DFT results

ordered In0.5Al0.5P0.5Sb0.5 [R3m], ε_biax = +2.4% in the (0001) plane | PET-OMat-S (machine-learned potential) | volume per atom: 28.9 Å³ per atom